Simulation summary

According to GGA-PBEsol, SnGe (R3m) has a density of states within about 0.2 eV of the Fermi level of 0.118 states/eV per atom. According to revPBE, bcc niobium has a calculated band gap of 0.00 eV. As measured, Nb (Im-3m) has a band gap of 0 eV (a metal, no gap). At the SevenNet-0 (machine-learned potential) level, Sr2ZrNbO6 (P4/mmm, No. 123) shows an elastic constant C44 of 53.45 GPa. At the GGA-PBEsol level, Ba2ZrTiO6 (P4/mmm, No. 123) shows a formation energy of -3.33 eV/atom. According to SevenNet-l3i5 (machine-learned potential), Mg2Mn2SeTe3 (P3m1) (remark: not the ground state) has a volume of 24.8 Å³/atom. According to HSE06@PBE, BaTeF6 (Fdd2, No. 43) (under uniaxial strain of +1% in the [010] direction) has a calculated smallest direct gap of 7.174 eV. According to PET-OMAD-S (machine-learned potential), Al2NP (P3m1, No. 156) (under uniaxial strain of +1.2% in the [1-100] direction) has a volume of 15.0 Å³/atom. At the r²SCAN level, Co3Cu4Al (P3m1, No. 156) shows a calculated band gap of 0.00 eV. According to GGA-PBE, MgZn7Se8 (Pm, No. 6) (remark: doubtful: it includes the strain energy of another functional's geometry) has a formation energy of -0.76 eV/atom. At the PET-OMat-S (machine-learned potential) level, FeCoPtNi (Pmmm, No. 47) (remark: without LO-TO splitting) shows a highest zone-center phonon frequency of 240 cm-1. According to GGA-PBE, Sn3Si (P-4m2) (-1.5% biaxial strain in the (100) plane) has an energy relative to the unstrained cell of 4.175 meV/atom and a mean in-plane stress, positive in tension of -1.370 GPa. According to r²SCAN, Li4Fe3O6 (P1, No. 1) has a largest spin moment on one atom of 4.010 μB. At the WC level, W2MoGe2Si4 (C2/m, No. 12) shows a density of states within about 0.2 eV of the Fermi level of 0.116 states/eV per atom. According to r²SCAN, AlB2N3 (Cmc2_1, No. 36) has a longest distance from Al to its first shell of neighbours of 1.859 Å. At the GGA-PBE level, silicon-XII (remark: without LO-TO splitting) shows a highest zone-center phonon frequency of 469 cm-1. Measurements on Si (diamond, Fd-3m) find a highest zone-centre phonon of 521 cm⁻¹ (Raman scattering). At the GGA-PBEsol level, marcasite-type ruthenium diphosphide (at 12 GPa) shows a longest distance from Ru to its first shell of neighbours of 2.332 Å and a change in volume of -5.103 %. According to GFN1-xTB (tight binding), luzonite-type InGa3N4 has a volume of 13.8 Å³/atom. At the PBE+D3(BJ) level, ZrMoS4 (P-6m2, No. 187) (+1.6% uniaxial deformation along [0001], cell otherwise fixed) (remark: doubtful) shows a density of states within about 0.2 eV of the Fermi level of 0.163 states/eV per atom. At the GGA-PBEsol level, luzonite-type Ga3InAs4 shows a bulk modulus of 63 GPa. At the WC level, ZrTaGe2 (Pmm2, No. 25) (-2.4% uniaxial deformation along [010], cell otherwise fixed) shows a density of states within about 0.2 eV of the Fermi level of 0.536 states/eV per atom. At the WC level, Fe4Co3Pt (Cmmm, No. 65) shows a net magnetic moment of 2.13 μB/atom. At the SCAN level, TiOF (titanium(III) oxyfluoride) (R-3m, No. 166) (+1% biaxial (0001) strain at constant perpendicular cell length) shows a net magnetic moment of 0.33 μB/atom. At the SCAN level, L1₁-ordered PtCu (+1% biaxial strain parallel to (0001)) shows a volume of 13.5 Å³/atom. According to GGA-PBEsol, Hf3Nb2Mo3N8 (Pm, No. 6) (+3% uniaxial deformation along [100], cell otherwise fixed) has a density of states within about 0.4 eV of the Fermi level of 0.408 states/eV per atom, an energy relative to the unstrained cell of 13.01 meV/atom and a uniaxial stress, positive in tension of 12.93 GPa.